When monoclinic BaO3Sn2 (space group C2/c, no. 15) is calculated with r2SCAN shifted to the HSE06 gap, the calculated energy difference ΔE (absorption onset minus band gap) is 0.47 eV, the lowest photon energy with direct absorption coefficient α_dir ≥ 10 μm⁻¹ is 2.55 eV, the α_direct at λ = 589 nm is 0.00 per μm and the ideal PCE at 0.5 μm absorber thickness (direct transitions only) is 13.7 %.
We ran r2SCAN+rVV10 shifted to the HSE06 gap on triclinic C15H18N2O4 (space group P-1, no. 2) and found that its calculated energy difference ΔE (absorption onset minus band gap) is 0.08 eV, its lowest photon energy with direct absorption coefficient α_dir ≥ 10 μm⁻¹ is 2.80 eV, its α_direct at λ = 589 nm is 0.00 per μm and its ideal PCE at 0.5 μm absorber thickness (direct transitions only) is 6.6 %.
When Tl3Pr2TbS6 (space group C2/m) is calculated with r2SCAN+rVV10 shifted to the HSE06 gap (remark: 4f levels left out), the calculated energy difference ΔE (absorption onset minus band gap) is 0.80 eV, the lowest photon energy with direct absorption coefficient α_dir ≥ 10 μm⁻¹ is 3.77 eV, the α_direct at λ = 589 nm is 0.00 per μm and the ideal PCE at 0.5 μm absorber thickness (direct transitions only) is 3.5 %.
We ran r2SCAN+rVV10 shifted to the HSE06 gap on Cs2Cd3SiAs4 (space group C222) and found that its calculated energy difference ΔE (absorption onset minus band gap) is 0.57 eV, its lowest photon energy with direct absorption coefficient α_dir ≥ 10 μm⁻¹ is 2.23 eV, its α_direct at λ = 589 nm is 2.2 per μm and its ideal PCE at 0.5 μm absorber thickness (direct transitions only) is 22.3 %.
We ran r2SCAN+rVV10 shifted to the HSE06 gap on triclinic BaFSbSe2 (space group P-1, no. 2) and found that its calculated energy difference ΔE (absorption onset minus band gap) is 0.28 eV, its lowest photon energy with direct absorption coefficient α_dir ≥ 10 μm⁻¹ is 2.45 eV, its α_direct at λ = 589 nm is 0.00 per μm and its ideal PCE at 0.5 μm absorber thickness (direct transitions only) is 16.5 %.
We ran r2SCAN shifted to the HSE06 gap+SOC on rhombohedral BiI3 (space group R-3) and found that its calculated energy difference ΔE (absorption onset minus band gap) is 0.04 eV, its lowest photon energy with direct absorption coefficient α_dir ≥ 10 μm⁻¹ is 2.04 eV, its α_direct at λ = 589 nm is 12 per μm and its ideal PCE at 0.5 μm absorber thickness (direct transitions only) is 24.4 %.
When orthorhombic CoS3Sb (space group Pnma, no. 62) is calculated with r2SCAN shifted to the HSE06 gap, the calculated energy difference ΔE (absorption onset minus band gap) is 0.76 eV, the lowest photon energy with direct absorption coefficient α_dir ≥ 10 μm⁻¹ is 2.00 eV, the α_direct at λ = 589 nm is 23 per μm and the ideal PCE at 0.5 μm absorber thickness (direct transitions only) is 13.9 %.
We ran r2SCAN+rVV10 shifted to the HSE06 gap on Mg2CdZn2Te5 (space group I-4m2) and found that its calculated energy difference ΔE (absorption onset minus band gap) is 0.06 eV, its lowest photon energy with direct absorption coefficient α_dir ≥ 10 μm⁻¹ is 3.16 eV, its α_direct at λ = 589 nm is 0.00 per μm and its ideal PCE at 0.5 μm absorber thickness (direct transitions only) is 14.3 %.